1. In0.25Ga0.75As0.6875Sb0.3125/In0.25Ga0.75As0.4375Sb0.5625 on InP(001): HSE06 + SOC ΔEc (In0.25Ga0.75As0.4375Sb0.5625 relative to In0.25Ga0.75As0.6875Sb0.3125) 0.148 eV, ΔEv (In0.25Ga0.75As0.6875Sb0.3125 relative to In0.25Ga0.75As0.4375Sb0.5625) -0.251 eV, calculated band gap Eg of In0.25Ga0.75As0.6875Sb0.3125 0.550 eV, calculated band gap Eg of In0.25Ga0.75As0.4375Sb0.5625 0.447 eV
2. Pm-3m BaSnO3(110) on P-43m Cu3NbSe4(110), fit 2: r2SCAN+rVV10 with HSE06 band edges ΔEv (BaSnO3 relative to Cu3NbSe4) -2.44 eV, ΔEc (BaSnO3 relative to Cu3NbSe4) -2.00 eV
3. SrGd2O4(100) (Pnma) covered by ZrSiO4(100) (I4_1/amd): r2SCAN+rVV10 W_sep 1.14 J m-2, shortest nearest-neighbor distance across the interface 2.09 Å, dipole potential step across the interface 2.84 eV
4. CsK3Ge9 [I4mm]: G₀W₀@r2SCAN (with r2SCAN's spin-orbit coupling added) minimum vertical band gap from one-shot GW with spin-orbit coupling 2.20 eV, calculated energy difference between the lowest direct and fundamental quasiparticle gaps (G₀W₀ including spin–orbit coupling) 0.14 eV
5. LaS(100) (Fm-3m) covered by ScAl3(100) (Pm-3m): r2SCAN+rVV10 W_sep 1.87 J m-2, shortest nearest-neighbor distance across the interface 2.68 Å, ΔΦ (ScAl3 relative to LaS) 1.73 eV
6. MgO(100) (Fm-3m) covered by Pt3Ge(211) (I4/mcm): r2SCAN+rVV10 shortest nearest-neighbor distance across the interface 1.95 Å, dipole potential step across the interface 1.79 eV
7. Tl7Ca2Cd12Te9F17 [P-4m2]: an estimate of the branch point (r2SCAN+rVV10) branch-point energy relative to the valence band maximum 0.26 eV
8. KCl(100) (Fm-3m) on a CsF(100) (Fm-3m) substrate, fit 2: r2SCAN+rVV10 with HSE06 band edges ΔEv (KCl relative to CsF) 0.306 eV, ΔEc (KCl relative to CsF) -0.446 eV
9. interface between YSi and ZnSe(110): DFT-r2SCAN interfacial energy -1.30 J m-2
10. Zr on CdSe(0001): DFT-r2SCAN interfacial energy -0.925 J m-2
11. LiF(100) (Fm-3m) on an AgInTe2(001) (I-42d) substrate: r2SCAN+rVV10 with HSE06 band edges ΔEv (LiF relative to AgInTe2) -3.65 eV, ΔEc (LiF relative to AgInTe2) 7.40 eV
12. scheelite-type SrMoO4(112)–Co(0001) interface: r2SCAN+rVV10 (remark: this method failed a lab check: a work of adhesion's change between two substrates) W_sep 0.890 J m-2, W_adh (upper limit 2 × metal surface energy) 0.889 J m-2, contact angle θ 131 °